O3≡Si• dangling bond near the SiO₂/Si₀.₇₅Ge₀.₂₅(001) interface, with the Si₀.₇₅Ge₀.₂₅ pseudomorphically strained to Si, 3.6 Å into the amorphous SiO2 from interface 2, total charge 0, reaction: Si-Cl + H2O → Si-OH + HCl by HISS (remark: one path at one site in one model; the reactants have a lower arrangement; not checked against measurements) → barrier for the forward reaction 1.21 eV, reaction energy -0.24 eV
SiO₂ in the amorphous state, reaction Si-O + HBr → Si-Br + H-O of one molecule with one Si-O bond, one scissile bond of 1.64 Å selected for a low-lying transition state, with 4 O around the target Si and 2 Si around the leaving O, whose other bond is at 128° to it by transition-state theory on r²SCAN+rVV10 (remark: not checked against measurements; a learned potential made the glass; may be several orders of magnitude too high; rough, as the saddle's unstable mode wasn't resolved; no tunnelling or back reaction) → log10 rate coefficient (s⁻¹, molecule already at the bond, 25 °C) -4.4, log10(r/s⁻¹) for the per-bond rate r at 25 °C and an equilibrium gas pressure of 1 bar -6.3
ZrCl4 adsorbed on Si(111), with one Cl on each top Si atom, coverage 0.87 per nm², intact by r²SCAN+rVV10 → net charge of the adsorbed species by Bader partitioning 0.01 e, vacuum level shift upon adsorption 0.04 eV
amorphous HfO2 with 6.7 F per nm², reaction F* + SiMe3(NMe2) → NMe2* + SiMe3F (SiMe3(NMe2) = (dimethylamino)trimethylsilane), 1.19 nm² cell by r²SCAN+rVV10 (remark: one patch of a glass that a learned potential made; the slab has a lower form) → dTS(Si–F) of the bond formed in the reaction 1.77 Å, dTS(N–Hf) of the bond formed in the reaction 2.17 Å, Si–N separation at the saddle point for the bond that breaks 2.50 Å, F–Hf separation at the saddle point for the bond that breaks 2.12 Å, lower bound on the magnitude of the imaginary vibrational frequency at the transition state 121 1/cm, ZPE(TS) − ZPE(separated reactants) 0.05 eV
gaseous CH2SiH3, name: silylmethyl radical by ωB97X-D3(BJ) → net charge on the CH₂ group from Hirshfeld population analysis -0.08 e, net charge on the SiH₃ group from Hirshfeld population analysis 0.08 e, Hirshfeld group spin population ρ_spin(CH₂) 0.85, Hirshfeld group spin population ρ_spin(SiH₃) 0.15
Ta_3 on TiN(111) whose next N layer is fully replaced by O, unreacted with the surface by RPBE (remark: the same calculation in r2SCAN+rVV10 missed its lab check; rests on an intact structure that is metastable against reacting with the surface; an idealized termination) → energy of the heaped or upright form less the flat-lying form 0.14 eV
fragmentation of gaseous ReOF₃⁺ to ReF₃⁺ and a neutral O atom by ωB97M-V//ωB97X-D3(BJ) (remark: not checked against measurements) → E_diss at 0 K 5.26 eV
N vacancy near the Si₃N₄/polar-GaN interfaces, 6.0 Å into the GaN from interface 2, the N face, (000-1), of GaN against Si3N4, total charge +1, reaction: the N vacancy + H2 → 2 H on its cations by r²SCAN (remark: one path at one site in one model; the H2 is bound to the site; a doubtful saddle; no saddle lies above both ends; not checked against measurements) → barrier for the forward reaction 0.00 eV, Ea,rev 1.86 eV